Simulation summary

When Si: silicon with 2 Al and 1 P added, and 4 Si removed, in charge state −2, structure 7facc6 is calculated with PBEsol, the energy relative to the starting structure is 0.62 eV.